Within RPBE//rev-vdW-DF2, the reaction CH3OH* → CH2OH* + H* on Mo(110) precovered with 2.3 (EtCp) per nm² (1.75 nm² cell) (remark: any barrier to entering the layer is left out) is found to have a transition-state energy referenced to the vapor-phase reactant of 1.26 eV.
Within RPBE//rev-vdW-DF2, the dissociation of adsorbed HCHO into adsorbed CH2 and O on Ir(111) with 1.9 preadsorbed Cp ligands per nm² (lateral cell area: 1.61 nm²) (remark: the layer has a lower arrangement that the search missed; any barrier to entering the layer is left out) is found to have a transition-state energy referenced to the vapor-phase reactant of 0.87 eV.
Within r2SCAN+rVV10//rev-vdW-DF2, the reaction CH3CH(CH3)OH* → CH3C(CH3)OH* + H* on Ru(0001) precovered with 1.9 chd per nm² (1.59 nm² cell, chd: 1,3-cyclohexadiene) (remark: the same calculation in rev-vdW-DF2 missed its lab check on clean surfaces' barriers; any barrier to entering the layer is left out) is found to have a transition-state energy referenced to the vapor-phase reactant of -0.01 eV.
CH3CH2OH* dissociation to CH3CH2O* and H* on the Rh(111) surface with 1.9 preadsorbed EtCp ligands per nm² (lateral cell area: 1.57 nm²) was studied in r2SCAN+rVV10//rev-vdW-DF2 (remark: the same calculation in rev-vdW-DF2 missed its lab check on clean surfaces' barriers; any barrier to entering the layer is left out; the slab's lower magnetic state isn't used), where its transition-state energy referenced to the vapor-phase reactant equals -0.06 eV.